PBEsol run on tetragonal Hf2Pd3Ag [P4mm, No. 99], +0.5% uniaxial deformation along [001] finished: softest optical mode frequency at q = 0 (negative if unstable) = 79.23 cm^-1